full-Heusler MgPd2Sb, Bi substituting for Sb, 1 of 8 replaced
functional: GGA-PBEsol
energy of substitution: 0.49 eV

HfAgZn in P-6m2
functional: HSE
remark: doubtful: it includes the strain energy of another functional's geometry
heat of formation: -0.04 eV atom⁻¹

aluminum telluride (Al2Te3) in I41md, Zn substituting for Al, 1 of 12 replaced
functional: LDA
calculated max. energy gap near E_F: 1.375 eV
calculated E_LUMO − E_HOMO: 0.000 eV
observed: undoped Al2Te3 (hexagonal, P63mc): band gap 2.3 eV

MgZr2Au3, film with its surfaces parallel to the (101) planes, thickness ≈ 12 Å, indexed as {301} in the underlying tetragonal cell, Hg substituted for the outermost Au
functional: optPBE-vdW
electron work function: 4.02 eV

Al2B3N5 in Imm2, Ga substituting for B (site 2 of 2), 16.7% Ga-doped
functional: HSE
calculated max. energy gap near E_F: 4.324 eV
calculated E_LUMO − E_HOMO: 4.324 eV

BaMgAgGa in R3m, (11-20) surface, 4.7 Å film
functional: r²SCAN
N(E) within ~0.2 eV of E_F: 0.702 states/eV per atom

Cd5ZnS4Se2 in Cm, neutral vacancy on the Cd sublattice (site 4 of 5), 24-atom host supercell
functional: r²SCAN+D4
remark: doubtful: the moment doesn't fit the electron count, so bands are partly filled on this k-mesh
calculated max. energy gap near E_F: 1.454 eV
calculated E_LUMO − E_HOMO: 0.000 eV

Co3Ni(111) slab in Pm-3m, 8.0 Å thick layer
functional: GGA-PBEsol
N(E) within ~0.2 eV of E_F: 1.065 states/eV per atom
highest spin moment of any atom: 1.767 Bohr magnetons

HgZn2O3 in Fdd2, In substituting for Zn (site 1 of 3), 1 of 8 replaced
functional: AM05
remark: doubtful: it includes the strain energy of another functional's geometry
energy of substitution: -0.32 eV

Cs2PdSeTe in Imm2, neutral Cu interstitial, 35-atom host supercell
functional: HSE
calculated max. energy gap near E_F: 1.513 eV
calculated E_LUMO − E_HOMO: 0.000 eV

RbKAuSb in Amm2, Ni substituting for Au, 1 in 8
functional: r²SCAN
M_tot per cell: 1 Bohr magnetons
highest spin moment of any atom: 0.862 Bohr magnetons

Zr3AlC2 MAX phase in P63/mmc, B substituting for C, 1 in 16
functional: HSE
N(E) within ~0.4 eV of E_F: 0.226 states/eV per atom

GaAl2As3(100) slab in Pmn21, 12.1 Å thick layer
functional: HSE
calculated lowest direct band-gap energy E_dir: 1.952 eV

tantalum carbosulfide (Ta2CS2) in C2/m
functional: r²SCAN+D3(BJ)
N(E) within ~0.4 eV of E_F: 0.241 states/eV per atom

CuAgC8N6 in Cm
functional: SevenNet-0+D3(BJ) (machine-learned potential)
heat of formation: 0.39 eV atom⁻¹

NbPt3(100) slab in Pmmn, 6.8 Å thick layer
functional: LDA
N(E) within ~0.2 eV of E_F: 0.497 states/eV per atom

Sr4Pt2Cu6PbAs7 in Cm, two solute atoms far from each other
functional: r²SCAN+rVV10
N(E) within ~0.4 eV of E_F: 0.352 states/eV per atom

RuIr3(110) slab in P4/mmm, 9.5 Å thick layer
functional: r²SCAN
remark: doubtful
N(E) within ~0.2 eV of E_F: 0.959 states/eV per atom

LiH3NI in P21, Na substituting for Li, 1 of 12 replaced
functional: r²SCAN+D3(BJ)
calculated max. energy gap near E_F: 4.725 eV
calculated E_LUMO − E_HOMO: 4.725 eV

Zr6SnGeSi2 in Amm2
functional: MACE-MPA-0 (machine-learned potential)
heat of formation: -0.76 eV atom⁻¹

CuInAl4O8 in F-43m
functional: HSE
remark: doubtful
calculated max. energy gap near E_F: 1.636 eV

Hf4NiSi in P4/mcc
functional: GGA-PBEsol
calculated E_gap: 0.00 eV

La8PtAu2, film with its surfaces parallel to the (110) planes, film thickness ~10 Å, plane indexed on the ordered lattice
functional: HISS
calculated E_gap: 0.00 eV

BaZnTiSe4(100) slab in P4/nbm, 4.1 Å thick layer
functional: r²SCAN
specific surface energy: 0.25 J/m^2

CaF2-type platinum dialuminide, Mn substituting for Al, 1 of 16 replaced
functional: HSE
remark: doubtful: it includes the strain energy of another functional's geometry
energy of substitution: 0.92 eV

tetragonal potassium azide in I4/mcm
functional: WC
heat of formation: -0.18 eV atom⁻¹
observed: formation enthalpy -1.4 kJ/mol (298 K)

C54 titanium disilicide, Ce substituting for Ti, 1 of 12 replaced
functional: r²SCAN
energy of substitution: 3.35 eV

γ-Nb4N3
functional: PBEsol+DMFT
maximum PM-phase persistent d-shell moment: 0.075 Bohr magnetons
maximum equal-time d-shell moment: 1.631 Bohr magnetons

Y2GeAs in Cmcm
functional: GGA-PBEsol
N(E) within ~0.2 eV of E_F: 0.336 states/eV per atom

Mg2STe(110) slab in I-42d, 10.7 Å thick layer
functional: HSE
E_vac − E_CBM: 2.93 eV

Sn2Pt3S2Se8 in P3m1, Br substituting for S (next to 3 Pt), 1 in 6
functional: HSE06+D3(BJ)
remark: doubtful: a missing or small moment may come from starting with too little spin, or none
energy of substitution: 0.93 eV

ThSi2-type yttrium disilicide in I41/amd, Au substituting for Si, 1 of 20 replaced
functional: HSE
N(E) within ~0.4 eV of E_F: 0.335 states/eV per atom